Computed values

crystal & space group & functional & result \\
\hline
Y3IrB7 & Cmcm & DFT-r2SCAN & mean Bader charge on yttrium atoms 1.62 e; mean Bader charge on iridium atoms -0.42 e; mean Bader charge on boron atoms -0.63 e \\
NaCaAlSi$_{2}$O$_{7}$ & P2$_{1}$ & DFT-r2SCAN & mean Bader charge on sodium atoms 0.90 e; mean Bader charge on calcium atoms 1.66 e; mean Bader charge on aluminum atoms 2.58 e; mean Bader charge on silicon atoms 3.31 e; mean Bader charge on oxygen atoms -1.68 e \\
NaHgAuSe$_{2}$ & Pccm & r2SCAN+rVV10 & mean Bader charge on sodium atoms 0.85 e; mean Bader charge on mercury atoms 0.46 e; mean Bader charge on gold atoms -0.22 e; mean Bader charge on selenium atoms -0.54 e \\
K2AgCaBr5 & Cmc21 & r2SCAN+rVV10 & mean Bader charge on potassium atoms 0.85 e; mean Bader charge on silver atoms 0.45 e; mean Bader charge on calcium atoms 1.57 e; mean Bader charge on bromine atoms -0.74 e \\
ScTi2AlC & P4/mmm & DFT-r2SCAN & mean Bader charge on scandium atoms 1.49 e; mean Bader charge on titanium atoms 1.24 e; mean Bader charge on aluminum atoms -1.61 e; mean Bader charge on carbon atoms -2.36 e \\
YMgB14 & Imma & DFT-r2SCAN & mean Bader charge on yttrium atoms 1.74 e; mean Bader charge on magnesium atoms 1.68 e; mean Bader charge on boron atoms -0.24 e \\
Cs4YNp3S8 & R-3m & r2SCAN+rVV10 & mean Bader charge on cesium atoms 0.78 e; mean Bader charge on yttrium atoms 2.03 e; mean Bader charge on neptunium atoms 1.88 e; mean Bader charge on sulfur atoms -1.35 e \\
Y4GaBi & C2/c & DFT-r2SCAN & mean Bader charge on yttrium atoms 1.07 e; mean Bader charge on gallium atoms -2.25 e; mean Bader charge on bismuth atoms -2.04 e \\
In$_{2}$ZrS$_{3}$ & P2$_{1}$/m & r2SCAN+rVV10 & mean Bader charge on indium atoms 0.66 e; mean Bader charge on zirconium atoms 2.16 e; mean Bader charge on sulfur atoms -1.16 e \\
ZnIr2S4 & Fd-3m & DFT-r2SCAN & mean Bader charge on zinc atoms 0.92 e; mean Bader charge on iridium atoms 0.63 e; mean Bader charge on sulfur atoms -0.55 e \\
PtGe13Si17P & P1 & DFT-r2SCAN & mean Bader charge on platinum atoms -1.29 e; mean Bader charge on germanium atoms -0.15 e; mean Bader charge on silicon atoms 0.23 e; mean Bader charge on phosphorus atoms -0.79 e \\
YPt$_{7}$Si$_{2}$ & I4/mmm & DFT-r2SCAN & mean Bader charge on yttrium atoms 1.81 e; mean Bader charge on platinum atoms -0.72 e; mean Bader charge on silicon atoms 1.61 e \\